Computed values

HSE06 predicts that a Si dangling bond (backed by three C) with added NH2 near the interface of nitrided SiO2 on the polar faces of 4H-SiC (0.7 Å inside 4H-SiC at interface 1 with nitrided SiO2 (Si face, (0001))) (remark: one site in one model; the site was built around H, so may be tight; a lower structure may be missing; its depth differs with its charge; not checked against measurements) has a binding energy of NH2 at the defect relative to a free NH2 radical (positive if bound), same charge 0 before and after of 4.43 eV, a binding energy (positive if bound) relative to a free NH2 radical (Fermi level at the VBM of 4H-SiC) of 2.90 eV, a binding energy (positive if bound) relative to a free NH2 radical (Fermi level at mid-gap of 4H-SiC) of 4.43 eV and a binding energy (positive if bound) relative to a free NH2 radical (Fermi level at the CBM of 4H-SiC) of 4.13 eV.